Relaxed structures from a DFT study of F on Se's site in free-standing monolayer WSe2 (2H) under 2% biaxial tension

They can include metastable forms and reference structures, such as a clean host or a free molecule. Learned potentials proposed many of the starting structures, and made any amorphous part.

A slab (FSe71W36, net moment 1 μB), relaxed in rev-vdW-DF2:
108
Lattice="20.2228 0 0 -10.1114 17.5135 0 0 0 19" pbc="T T F"
Se -8.384 16.49 7.781
Se 8.383 16.489 7.781
Se 0 1.917 7.855
Se 3.338 1.984 7.881
Se 6.726 1.957 7.902
Se 10.112 1.953 7.906
Se 13.497 1.957 7.902
Se 16.885 1.984 7.882
Se -1.697 4.858 7.869
Se 1.697 4.859 7.868
Se 5.054 4.863 7.9
Se 8.424 4.862 7.904
Se 11.799 4.862 7.904
Se 15.169 4.863 7.9
Se -3.372 7.783 7.884
Se 0 7.788 7.875
Se 3.372 7.783 7.884
Se 6.74 7.776 7.895
Se 10.112 7.774 7.897
Se 13.483 7.776 7.894
Se -5.052 10.696 7.884
Se -1.685 10.706 7.881
Se 1.685 10.706 7.881
Se 5.052 10.696 7.884
Se 8.422 10.688 7.88
Se 11.8 10.688 7.88
Se -6.727 13.601 7.861
Se -3.367 13.625 7.88
Se 0 13.629 7.886
Se 3.367 13.625 7.88
Se 6.727 13.601 7.861
Se 10.111 13.599 7.856
Se -5.057 16.551 7.878
Se -1.687 16.551 7.892
Se 1.686 16.551 7.892
Se 5.056 16.551 7.878
W 10.11 17.405 9.368
W 3.332 0.009 9.507
W 6.731 0.005 9.547
W 13.491 0.005 9.547
W 16.89 0.008 9.507
W -1.631 2.936 9.523
W 1.632 2.937 9.523
W -3.363 5.841 9.547
W 0 5.828 9.522
W 3.363 5.842 9.547
W -5.052 8.754 9.547
W -1.685 8.757 9.538
W 1.685 8.757 9.538
W 5.052 8.754 9.547
W 8.424 8.753 9.549
W 11.799 8.753 9.549
W -6.74 11.673 9.535
W -3.37 11.679 9.539
W 0 11.678 9.54
W 3.37 11.679 9.539
W 6.74 11.672 9.535
W 10.111 11.666 9.528
W -8.416 14.59 9.498
W -5.063 14.593 9.528
W -1.689 14.6 9.543
W 1.688 14.6 9.543
W 5.063 14.593 9.528
W 8.416 14.59 9.498
W 10.111 0.002 9.554
W 5.026 2.919 9.559
W 8.417 2.92 9.561
W 11.806 2.92 9.561
W 15.197 2.919 9.559
W 6.737 5.836 9.559
W 10.111 5.834 9.561
W 13.487 5.836 9.559
F 0.001 2.35 10.826
Se -8.481 16.572 11.135
Se 8.48 16.572 11.135
Se 3.29 1.939 11.186
Se 6.717 1.944 11.212
Se 10.112 1.945 11.214
Se 13.506 1.944 11.212
Se 16.933 1.938 11.186
Se -1.67 4.86 11.192
Se 1.67 4.861 11.192
Se 5.041 4.865 11.213
Se 8.422 4.864 11.219
Se 11.802 4.864 11.219
Se 15.182 4.865 11.212
Se -3.363 7.788 11.203
Se 0 7.774 11.188
Se 3.363 7.788 11.203
Se 6.737 7.787 11.21
Se 10.112 7.786 11.21
Se 13.486 7.787 11.21
Se -5.055 10.707 11.198
Se -1.685 10.705 11.196
Se 1.684 10.704 11.196
Se 5.055 10.707 11.198
Se 8.428 10.708 11.196
Se 11.795 10.708 11.196
Se -6.753 13.63 11.183
Se -3.38 13.628 11.194
Se 0 13.625 11.198
Se 3.38 13.628 11.194
Se 6.753 13.63 11.183
Se 10.112 13.631 11.159
Se -5.093 16.549 11.177
Se -1.695 16.542 11.205
Se 1.695 16.542 11.205
Se 5.093 16.549 11.177

A slab (FSe71W36, charge -1), relaxed in rev-vdW-DF2:
108
Lattice="20.2228 0 0 -10.1114 17.5135 0 0 0 19" pbc="T T F"
Se 0.003 1.939 7.729
Se -8.409 16.516 7.827
Se 8.41 16.516 7.825
Se 5.053 4.859 7.944
Se 15.17 4.859 7.944
Se -3.366 7.779 7.93
Se 0 7.775 7.918
Se 3.366 7.779 7.929
Se 6.737 7.774 7.946
Se 10.112 7.773 7.946
Se 13.487 7.775 7.947
Se -5.053 10.698 7.928
Se -1.684 10.703 7.929
Se 1.684 10.703 7.929
Se 5.053 10.698 7.927
Se 8.422 10.691 7.925
Se 11.801 10.691 7.925
Se -6.733 13.613 7.903
Se -3.367 13.626 7.924
Se 0 13.63 7.929
Se 3.367 13.626 7.923
Se 6.733 13.613 7.902
Se 10.112 13.605 7.89
Se -5.057 16.553 7.911
Se -1.688 16.554 7.942
Se 1.687 16.554 7.941
Se 5.056 16.553 7.909
Se 3.308 1.991 7.95
Se 6.716 1.959 7.957
Se 10.112 1.953 7.956
Se 13.508 1.959 7.955
Se 16.917 1.992 7.95
Se -1.685 4.802 7.963
Se 1.685 4.803 7.962
Se 8.423 4.86 7.959
Se 11.801 4.86 7.959
W -0.002 0.047 9.38
W -8.432 14.602 9.531
W 8.432 14.602 9.53
W -6.779 17.509 9.539
W 6.779 17.507 9.536
W 6.722 0.002 9.593
W 10.111 0.004 9.603
W 13.501 0.002 9.591
W -1.493 2.815 9.587
W 1.498 2.817 9.588
W 5.024 2.935 9.612
W 8.416 2.914 9.614
W 11.808 2.914 9.613
W 15.199 2.935 9.611
W 0.001 5.835 9.578
W 3.382 5.842 9.593
W 6.73 5.832 9.609
W 10.112 5.835 9.612
W 13.493 5.832 9.609
W 16.842 5.842 9.593
W -5.046 8.759 9.593
W -1.679 8.752 9.584
W 1.679 8.752 9.584
W 5.046 8.759 9.592
W 8.425 8.755 9.595
W 11.798 8.755 9.596
W -6.74 11.682 9.577
W -3.372 11.68 9.583
W 0 11.681 9.584
W 3.372 11.68 9.581
W 6.74 11.682 9.576
W 10.111 11.676 9.568
W -5.064 14.603 9.568
W -1.687 14.599 9.587
W 1.687 14.599 9.586
W 5.064 14.603 9.566
Se 3.257 1.922 11.226
Se 16.968 1.922 11.224
F 0.005 2.492 11.192
Se -1.666 4.823 11.212
Se 1.667 4.825 11.213
Se 0 7.772 11.243
Se -5.058 10.713 11.241
Se -1.684 10.704 11.237
Se 1.685 10.704 11.237
Se 5.058 10.714 11.24
Se 8.428 10.716 11.236
Se 11.795 10.716 11.236
Se -6.763 13.648 11.218
Se -3.384 13.631 11.234
Se 0 13.626 11.243
Se 3.385 13.631 11.233
Se 6.763 13.648 11.217
Se 10.111 13.644 11.199
Se -1.698 16.541 11.249
Se 1.699 16.541 11.248
Se -8.513 16.615 11.153
Se -5.104 16.55 11.222
Se 5.104 16.55 11.22
Se 8.511 16.615 11.153
Se 6.708 1.94 11.26
Se 10.112 1.943 11.266
Se 13.516 1.939 11.259
Se 5.037 4.866 11.271
Se 8.419 4.863 11.267
Se 11.804 4.863 11.267
Se 15.187 4.865 11.27
Se -3.358 7.786 11.251
Se 3.359 7.787 11.25
Se 6.734 7.79 11.253
Se 10.111 7.79 11.258
Se 13.49 7.79 11.254
